Calculated properties

Formula & Case & Theory & Remark & Quadrupole coupling C_Q of ²H [MHz] & Field-gradient asymmetry η \\
\hline
InGaZnO4 with an amorphous structure & H atom (neighbours Zn at 1.87 Å (which has 3 O), In at 1.87 Å (4 O); nearest O at 2.81 and 2.85 Å) at an O vacancy holding one H (charge +1; as H on metal; the missing O was bonded to 2 In and 2 Zn; nearest metals Zn at 1.9 Å, In at 2.0 Å, In at 2.4 Å, Zn at 2.5 Å and Zn at 3.8 Å) & HSE06 on r2SCAN geometries & such values missed their lab check, which had only other elements; a learned potential made the glass & 0.061 & 0.08 \\